{"compound": "cubic MgZnGa", "space_group": "F4̄3m, #216", "method": "GAM", "remark": "without LO-TO splitting", "highest-frequency Γ mode without LO–TO splitting [cm-1]": 221}
{"compound": "tetragonal FrCs₂TaO₄", "space_group": "I4̄2m, #121", "method": "HSE06+BSE", "binding energy of the first direct exciton [eV]": 0.753, "n_BSE(589 nm)": 1.788}
{"compound": "rhombohedral B₇N₆P", "space_group": "R3m, #160", "method": "PET-OMat-S (machine-learned potential)", "lowest Γ-point phonon frequency excluding acoustic modes (imaginary reported as negative) [cm-1]": 173.3}
{"compound": "tetragonal BeMgCd₂Te₄", "space_group": "P4̄2m, #111", "system": "-0.8% (001) biaxial strain", "method": "PBEsol", "remark": "without LO-TO splitting", "highest-frequency Γ mode without LO–TO splitting [cm-1]": 412}
{"compound": "BaCoS2O8", "space_group": "C2/m", "method": "PET-OMat-S (machine-learned potential)", "remark": "doubtful: the cell is unstable against strain in DFT", "modulus of rigidity (Hill average) [GPa]": 25.58, "Young's modulus (Voigt–Reuss–Hill average) [GPa]": 65.90, "Poisson's ratio (Hill)": 0.288, "polycrystalline longitudinal sound velocity [km s⁻¹]": 4.840, "transverse sound velocity v_t of the polycrystalline aggregate [km s⁻¹]": 2.640, "Debye temperature (elastic) [K]": 358.3}
{"compound": "rhombohedral ordered SnS₁.₇₅Te₀.₂₅", "space_group": "R3m, #160", "method": "r2SCAN+SOC", "enthalpy of formation [eV per atom]": -0.44}
{"compound": "tetragonal BaLu₂ZnSe₅", "space_group": "I4/mcm, #140", "method": "r2SCAN", "calculated lowest direct bandgap [eV]": 1.004}
{"compound": "tetragonal Ag₂Ni₅", "space_group": "I4/mmm, #139", "method": "PBEsol", "volume [Å³ per atom]": 12.2}
{"compound": "thortveitite-type Y₂Si₂O₇", "system": "-0.75% (100) biaxial strain", "observed": "unstrained Y2Si2O7 (phase not stated): refractive index 1.738 (at 589 nm, middle principal value)", "method": "r2SCAN", "lowest Γ-point phonon frequency excluding acoustic modes (imaginary reported as negative) [cm-1]": 109.5, "direction-averaged optical dielectric constant": 3.065, "polarization-averaged long-wavelength refractive index": 1.751}
{"compound": "monoclinic CuAl₅", "space_group": "C2/m, #12", "method": "MACE-MPA-0 (machine-learned potential)", "lowest Γ-point phonon frequency excluding acoustic modes (imaginary reported as negative) [cm-1]": 86.93}
{"compound": "tetragonal ordered AlP₀.₆Sb₀.₄", "space_group": "I4̄m2, #119", "method": "r2SCAN", "a [Å]": 4.067, "unit-cell parameter c [Å]": 28.75, "D_calc [g/cm^3]": 3.292, "mean nearest-neighbor separation [Å]": 2.454}
{"compound": "TaAu", "space_group": "Pmma", "method": "PET-OMat-S (machine-learned potential)", "modulus of rigidity (Hill average) [GPa]": 66.76, "Young's modulus (Voigt–Reuss–Hill average) [GPa]": 179.0, "Poisson's ratio (Hill)": 0.340, "polycrystalline longitudinal sound velocity [km s⁻¹]": 3.935, "transverse sound velocity v_t of the polycrystalline aggregate [km s⁻¹]": 1.936, "Debye temperature (elastic) [K]": 248.7}